DFT results

1. AcAt3 (P63/m), (0001) surface, 9.8 Å film: sX-LDA theoretical band gap 3.31 eV